DFT results

| compound | case | theory | remark | C 1s core-level shift vs. C bound to 3 H and Si in gas-phase DMATMS after adding the work function of the adsorbate-free surface [eV] |
|---|---|---|---|---|
| clean Al(111) | C atom (in C2H6Si; bonded to 3 H and Si; one of 2 alike) of the adsorbed product of the step SiMe3* → SiMe2* + Me* (earlier: SiMe3(NMe2) dissociates at its bond to NMe2), surface concentration Γ = 0.91 nm⁻² | PBEsol ΔSCF on r2SCAN+rVV10 geometries | not checked against measurements; the product may have lower forms | -1.74 |